Simulation summary

compound  symmetry  system  theory  remark  substitution energy [eV]
MgHg3Te4  P-43m  Ga substituting for Hg, 1 in 12  DFT (LDA)  doubtful: it includes the strain energy of another functional's geometry  -0.02
Zr<sub>4</sub>NiC<sub>3</sub>  #194  substitutional chlorine impurity at the carbon site (site 1 of 2), on 1 of 18 sublattice sites  DFT-PBEsol  -  0.13
Pb<sub>6</sub>SSe<sub>2</sub>Te<sub>3</sub>  #156  substitutional iodine impurity at the selenium site (site 2 of 2), on 1 of 8 sublattice sites  SOGGA  doubtful: it includes the strain energy of another functional's geometry  0.15
Ca4MgAu  F-43m  Cu substituting for Mg, 1 in 4  DFT-PBEsol  -  0.63
L12 VRh<sub>3</sub>  -  substitutional tin impurity at the vanadium site, on 1 of 8 sublattice sites  PET-OMat-S (machine-learned potential)  -  0.34
chalcopyrite ZnSnN<sub>2</sub>  #122  substitutional phosphorus impurity at the nitrogen site, on 1 of 16 sublattice sites  DFT-r2SCAN  -  0.93
zinc-blende AlSb  -  substitutional niobium impurity at the aluminum site, on 1 of 16 sublattice sites  DFT-HSE06  doubtful: it includes the strain energy of another functional's geometry  2.18
TaNbWAl9  Fmm2  Zn substituting for Al (next to 8 Al, 2 Nb, 1 Ta and 1 W), 1 in 27  DFT-PBEsol  -  -0.14
ZnGa2SSe3  P1  Hg substituting for Zn, 1 in 5  DFT-HSE06  doubtful: it includes the strain energy of another functional's geometry  1.19
WCo<sub>8</sub>  #139  substitutional zinc impurity at the cobalt site (next to 10 Co and 2 W), on 1 of 24 sublattice sites  SevenNet-0 (machine-learned potential)  -  0.72
B1 ScSe  -  substitutional niobium impurity at the scandium site, on 1 of 16 sublattice sites  DFT-r2SCAN  doubtful  2.70
Mg<sub>4</sub>NiZn  #69  substitutional gallium impurity at the zinc site, on 1 of 4 sublattice sites  DFT-r2SCAN  -  -0.27
Hf<sub>3</sub>Zr<sub>2</sub>SSe<sub>9</sub>  #156  substitutional antimony impurity at the selenium site (site 1 of 9), on 1 of 36 sublattice sites  DFT-r2SCAN  doubtful: it includes the strain energy of another functional's geometry  2.71
NbPt<sub>5</sub>Pd<sub>2</sub>  #139  substitutional molybdenum impurity at the niobium site, on 1 of 5 sublattice sites  optB86b-vdW  doubtful: it includes the strain energy of another functional's geometry  1.73
TaMn<sub>5</sub>Al<sub>4</sub>  #123  substitutional copper impurity at the manganese site (site 2 of 3), on 1 of 20 sublattice sites  DFT-r2SCAN  doubtful: the cells may be in different spin or electronic states, so their differences needn't come from the stated change  -0.32
TiMoSi  Pnma  V substituting for Mo, 1 in 8  DFT-HSE06  -  -0.53